{"compound": "interstitial O in amorphous In-Ga-Zn-O with an In:Ga:Zn atomic ratio of 1:1:4", "method": "HSE06 (relaxed in HSE06)", "remark": "a learned potential made the glass; not checked against measurements, and a related check on crystals missed", "standard deviation over sites of the effective correlation energy U [eV]": 0.38}
{"compound": "O-site N in amorphous In-Ga mixed oxide ([In]:[Ga] = 1:1)", "method": "HSE06 (relaxed in HSE06)", "remark": "a learned potential made the glass; not checked against measurements, and a related check on crystals missed", "standard deviation over sites of the effective correlation energy U [eV]": 0.60}
{"compound": "N_O defect in a-In-Ga-Zn-O with a cation ratio of In:Ga:Zn = 2:1:2", "method": "DD-PBE0", "remark": "a learned potential made the glass; not checked against measurements, and a related check on crystals missed; a single hole may be bound too weakly", "standard deviation over sites of the effective correlation energy U [eV]": 0.53}
{"compound": "substitutional nitrogen impurity (N_O) in low-density (5.24 g cm⁻³) amorphous InGaZnO4", "method": "HISS", "remark": "a learned potential made the glass; not checked against measurements, and a related check on crystals missed; a single hole may be bound too weakly", "standard deviation over sites of the effective correlation energy U [eV]": 0.68}
{"compound": "N_O defect in a-In-Ga-Zn-O with a cation ratio of In:Ga:Zn = 1:4:1", "method": "HSE06 (relaxed in HSE06)", "remark": "a learned potential made the glass; not checked against measurements, and a related check on crystals missed", "standard deviation over sites of the effective correlation energy U [eV]": 0.60}
{"compound": "N on O's site in amorphous In-Ga-Zn oxide (In:Ga:Zn = 1:3:2)", "method": "DFT-HSE06", "remark": "a learned potential made the glass; not checked against measurements, and a related check on crystals missed; a single hole may be bound too weakly", "standard deviation over sites of the effective correlation energy U [eV]": 0.67}